Compound; Symmetry; System; Method; Remark; Work function [eV]
RhTeS2 (11-20) surface; R-3m; 3.5 Å film; HSE; -; 5.2
intermetallic Co3NiAl3 (11-20) surface; R3m; 4.0 Å film; GGA-PBEsol; -; 4.3
intermetallic Pd3Ag (311) surface; Pm-3m; 10.6 Å film; HSE; -; 4.7
titanium aluminum oxide Ti6Al2O; P-3m1; (0001) surface, 18.5 Å film; vdW-DF-C09; -; 4.2
hafnium copper phosphide Hf4CuP; P4/mcc; (101) surface, 6.0 Å film; BEEF-vdW; -; 3.8
intermetallic Mg3Y3Pt2Al (10-10) surface; P-62m; 6.4 Å film; HSE; -; 3.0
intermetallic Hf5Pd3 (110) surface; P4/mmm; 6.9 Å film; r²SCAN; -; 3.8
Ag3TeSe4 (010) surface; Pmn21; 14.5 Å film; HSE; -; 5.7
Zr3Ir2PdAl3; -; (10-10) film, about 12 Å thick (on the ordered crystal's own axes); GGA-PBEsol; -; 4.0
vanadium tantalum oxide VTaO4; P21/c; (001) surface, 7.5 Å film; GGA-PBEsol; -; 4.2
barium iridium oxide Ba2IrO4; I4/mmm; (001) surface, 6.6 Å film; r²SCAN; -; 2.2
MgTi5N6; C2/m; (010) surface, 8.9 Å film; r²SCAN; -; 3.2
zirconium chromium nitride Zr2CrN3; Immm; (001) surface, 9.3 Å film; GGA-PBEsol; -; 3.1
intermetallic LaPd4Sn6 (001) surface; I-42m; 15.0 Å film; r²SCAN; -; 4.4
intermetallic BaMgAu (101) surface; P4/nmm; 11.9 Å film; r²SCAN; -; 3.3
hafnium zirconium germanide HfZrGe2; Pmc21; (110) surface, 9.4 Å film; r²SCAN; -; 3.2
molybdenum iridium nickel germanide Mo2IrNiGe2; P-4m2; (001) surface, 6.3 Å film; r²SCAN; -; 4.2
intermetallic Mg3ZrAu2 (110) surface; Pmc21; 8.1 Å film; HSE; -; 3.7
intermetallic V2Ru (11-20) surface; P-3m1; 8.4 Å film; HSE; -; 4.8
intermetallic Hf5VRu4 (101) surface; P4/mmm; 12.6 Å film; HSE; "not the ground state; doubtful"; 3.7
intermetallic Ca3RhCu (001) surface; Pmmn; 12.9 Å film; r²SCAN+SOC; -; 3.2
copper iron antimonide CuFeSb; P4/nmm; (100) surface, 7.7 Å film; GGA-PBEsol; -; 4.5
calcium silver copper silicide CaAgCuSi2; -; thin film exposing the (100) face, about 8 Å thick, with Zn for the outermost Ag; HSE; doubtful: the k-mesh, or the interpolation on it, may be too coarse; 3.9
yttrium copper selenide Y2CuSe; Cmcm; (100) surface, 15.4 Å film; r²SCAN+D3(BJ); -; 2.8